Simulation summary

## Mo2Mn3Fe (space group P6_3/mmc)
r²SCAN results
absorption cross section per unit volume of a small sphere in water from 400 to 700 nm: 8.2 μm²/μm³
absorption cross section per unit volume of a small sphere in water from 700 to 1350 nm: 3.0 μm²/μm³

## Ba2HfTiO6 (space group P4mm)
r²SCAN results
hole effective mass in the ab plane: 1.1 m_0

## CsH2I (space group Pmmn)
r²SCAN+rVV10 results
formation enthalpy: -0.88 eV per atom

## Mg7Au2In (space group I4/mmm)
r²SCAN results
density of states at the Fermi energy including spin-orbit interaction: 0.33 per eV per atom

## Sr2Pt4GaSb3 (space group P-4m2)
r²SCAN results
atomic volume: 22.4 Å3/atom

## Ca2FePt3Ge4 (space group P-4m2)
r²SCAN results
shear modulus: 30.8 GPa
Young's modulus (Y): 84.7 GPa
Poisson's ratio: 0.37
calculated density: 9.09 g/cm^3
K: 110 GPa
universal anisotropy factor AU: 0.42

## NiPdCu3 (space group P-1)
r²SCAN results
⟨q_Bader⟩(Ni): 0.02 e
⟨q_Bader⟩(Pd): -0.35 e
⟨q_Bader⟩(Cu): 0.11 e

## GdRu2B2 (space group Fddd)
r²SCAN results
net spin moment: 1.40 μ_B/atom

## LaMg4Ag5 (space group P4/mmm)
r²SCAN results
Vzz(La): -20.6 ×10²¹ V/m²
electric field gradient asymmetry η at the lanthanum nucleus: 0.00
La quadrupolar coupling constant CQ (absolute value): 103 MHz
highest nuclear quadrupole resonance frequency of lanthanum: 22.0 MHz

## Nb2FeRuAs2 (space group Pm)
r²SCAN results
Nb 4d orbital occupancy per atom: 4.1
band center ε_4d − E_VBM of occupied Nb states: -2.52 eV
Fe 3d orbital occupancy per atom: 7.1
band center ε_3d − E_VBM of occupied Fe states: -1.61 eV
Ru 4d orbital occupancy per atom: 7.4
band center ε_4d − E_VBM of occupied Ru states: -2.70 eV

## MgCrPuO6 (space group P2_1/c)
r²SCAN results
c-axis hole effective mass: 8.5 m_0

## YCu4Si3 (space group P4/mmm)
r²SCAN results
⟨V_Bader⟩(Y): 14.8 Å3
⟨V_Bader⟩(Cu): 13.8 Å3
⟨V_Bader⟩(Si): 16.4 Å3